## low-density amorphous InGaZnO4 (5.53 g/cm³), O atom (bonded to 2 In and 2 Zn; 3.34 Å from the defect) at an O vacancy holding one H (charge +1; as H on metal; the missing O was bonded to 3 Ga and 1 Zn; nearest metals Ga at 2.1 Å, Zn at 2.2 Å, Ga at 2.4 Å, Ga at 2.5 Å and Ga at 3.1 Å)
r2SCAN meta-GGA results
remark: such values missed their lab check; a learned potential made the glass; the structure isn't a minimum in HSE06
oxygen-17 quadrupolar coupling C_Q: 2.45 MHz
asymmetry parameter of the nuclear quadrupole interaction: 0.13